crystal & system & theory & remark & result \\
\hline
pair of neutral Ge and Cs atoms in vacuum & lowest electronic state found, classical scattering by the repulsive part of the potential, by centre-of-mass energy & scalar-relativistic PBE0 & not checked against measurements & elastic momentum-transfer cross section Q$_{m}$ at 100 eV 5.13 Å²; elastic momentum-transfer cross section Q$_{m}$ at 300 eV 3.12 Å²; elastic momentum-transfer cross section Q$_{m}$ at 1000 eV 1.71 Å²; elastic momentum-transfer cross section Q$_{m}$ at 3000 eV 0.896 Å² \\
pair of neutral Si and V atoms in vacuum & lowest electronic state found, classical scattering by the repulsive part of the potential, by centre-of-mass energy & scalar-relativistic r2SCAN & not checked against measurements & elastic momentum-transfer cross section Q$_{m}$ at 100 eV 3.08 Å²; elastic momentum-transfer cross section Q$_{m}$ at 300 eV 1.82 Å²; elastic momentum-transfer cross section Q$_{m}$ at 1000 eV 0.817 Å²; elastic momentum-transfer cross section Q$_{m}$ at 3000 eV 0.365 Å² \\
an isolated pair of neutral Mo and Cd atoms & lowest electronic state found, classical scattering by the repulsive part of the potential, by centre-of-mass energy & scalar-relativistic CCSD(T) & not checked against measurements & elastic momentum-transfer cross section Q$_{m}$ at 100 eV 5.14 Å²; elastic momentum-transfer cross section Q$_{m}$ at 300 eV 3.20 Å²; elastic momentum-transfer cross section Q$_{m}$ at 1000 eV 1.83 Å²; elastic momentum-transfer cross section Q$_{m}$ at 3000 eV 0.996 Å² \\
pair of neutral H and Ag atoms in vacuum & lowest electronic state found, classical scattering by the repulsive part of the potential, by centre-of-mass energy & scalar-relativistic MP2 & not checked against measurements & elastic momentum-transfer cross section Q$_{m}$ at 100 eV 1.02 Å²; elastic momentum-transfer cross section Q$_{m}$ at 300 eV 0.512 Å²; elastic momentum-transfer cross section Q$_{m}$ at 1000 eV 0.188 Å²; elastic momentum-transfer cross section Q$_{m}$ at 3000 eV 0.0600 Å² \\
pair of neutral Li and Ni atoms in vacuum & lowest electronic state found, classical scattering by the repulsive part of the potential, by centre-of-mass energy & scalar-relativistic CCSD(T) & not checked against measurements; less sure, as one determinant describes the pair poorly & elastic momentum-transfer cross section Q$_{m}$ at 100 eV 1.42 Å²; elastic momentum-transfer cross section Q$_{m}$ at 300 eV 0.729 Å²; elastic momentum-transfer cross section Q$_{m}$ at 1000 eV 0.300 Å²; elastic momentum-transfer cross section Q$_{m}$ at 3000 eV 0.116 Å² \\
an isolated pair of neutral Rh and La atoms & lowest electronic state found, classical scattering by the repulsive part of the potential, by centre-of-mass energy & scalar-relativistic PBE0 & not checked against measurements & elastic momentum-transfer cross section Q$_{m}$ at 100 eV 4.94 Å²; elastic momentum-transfer cross section Q$_{m}$ at 300 eV 3.40 Å²; elastic momentum-transfer cross section Q$_{m}$ at 1000 eV 1.99 Å²; elastic momentum-transfer cross section Q$_{m}$ at 3000 eV 1.08 Å² \\
pair of neutral F and La atoms in vacuum & lowest electronic state found, classical scattering by the repulsive part of the potential, by centre-of-mass energy & scalar-relativistic CCSD(T) & not checked against measurements & elastic momentum-transfer cross section Q$_{m}$ at 100 eV 3.13 Å²; elastic momentum-transfer cross section Q$_{m}$ at 300 eV 1.99 Å²; elastic momentum-transfer cross section Q$_{m}$ at 1000 eV 0.999 Å² \\
an isolated pair of neutral K and Zn atoms & lowest electronic state found, classical scattering by the repulsive part of the potential, by centre-of-mass energy & scalar-relativistic Hartree-Fock & not checked against measurements & elastic momentum-transfer cross section Q$_{m}$ at 100 eV 3.53 Å²; elastic momentum-transfer cross section Q$_{m}$ at 300 eV 1.99 Å²; elastic momentum-transfer cross section Q$_{m}$ at 1000 eV 1.03 Å²; elastic momentum-transfer cross section Q$_{m}$ at 3000 eV 0.505 Å² \\
pair of neutral Ba and Hg atoms in vacuum & lowest electronic state found, classical scattering by the repulsive part of the potential, by centre-of-mass energy & scalar-relativistic Hartree-Fock & not checked against measurements & elastic momentum-transfer cross section Q$_{m}$ at 100 eV 6.18 Å²; elastic momentum-transfer cross section Q$_{m}$ at 300 eV 4.01 Å²; elastic momentum-transfer cross section Q$_{m}$ at 1000 eV 2.35 Å²; elastic momentum-transfer cross section Q$_{m}$ at 3000 eV 1.31 Å² \\
pair of neutral S and Cr atoms in vacuum & lowest electronic state found, classical scattering by the repulsive part of the potential, by centre-of-mass energy & scalar-relativistic CCSD(T) & not checked against measurements & elastic momentum-transfer cross section Q$_{m}$ at 100 eV 3.07 Å²; elastic momentum-transfer cross section Q$_{m}$ at 300 eV 1.84 Å²; elastic momentum-transfer cross section Q$_{m}$ at 1000 eV 0.895 Å²; elastic momentum-transfer cross section Q$_{m}$ at 3000 eV 0.405 Å² \\
pair of neutral Al and Hg atoms in vacuum & lowest electronic state found, classical scattering by the repulsive part of the potential, by centre-of-mass energy & scalar-relativistic LDA & not checked against measurements & elastic momentum-transfer cross section Q$_{m}$ at 100 eV 4.06 Å²; elastic momentum-transfer cross section Q$_{m}$ at 300 eV 2.50 Å²; elastic momentum-transfer cross section Q$_{m}$ at 1000 eV 1.29 Å²; elastic momentum-transfer cross section Q$_{m}$ at 3000 eV 0.650 Å² \\
pair of neutral S and Sn atoms in vacuum & lowest electronic state found, classical scattering by the repulsive part of the potential, by centre-of-mass energy & scalar-relativistic Hartree-Fock & not checked against measurements & elastic momentum-transfer cross section Q$_{m}$ at 100 eV 4.22 Å²; elastic momentum-transfer cross section Q$_{m}$ at 300 eV 2.51 Å²; elastic momentum-transfer cross section Q$_{m}$ at 1000 eV 1.32 Å²; elastic momentum-transfer cross section Q$_{m}$ at 3000 eV 0.633 Å² \\